DFT results

With optB88-vdW, we obtain for the (100) surface of Au2ZnAl2 (Pmmn) (10.7 Å film) a work function φ of 4.87 eV.
Calculations on MnBiSe3(0 1 0) surface (#11) (5.5 Å thin film) with DFT-HSE06 yield a calculated band gap of 0.00 eV.